Calculated properties

According to HSE06+D3(BJ), the oxygen-vacancy–nitrogen complex near the interface of amorphous-HfO$_{2}$-capped monolayer MoS$_{2}$ (1.1 angstroms inside the HfO$_{2}$ (amorphous) from interface 1) (remark: one site in one model; a metastable level; the defect moves or rebonds away from this site; this method missed its lab check) has a trap energy above the valence band of 1L MoS$_{2}$, +3/+2 transition of 0.82 eV. According to r²SCAN+rVV10, interstitial hydrogen near the interface between amorphous Al$_{2}$O$_{3}$ and monolayer MoS$_{2}$ (0.4 Å into monolayer MoS$_{2}$ from interface 1, bonded to 1 O in charge state +1 and to 1 S in charge state -1) (remark: one site in one model; a metastable level in HSE06; includes a wider rearrangement of the stack; the same calculation in HSE06 missed its lab check) has a trap energy above the valence band of 1L MoS$_{2}$, 0/-1 transition of 1.57 eV.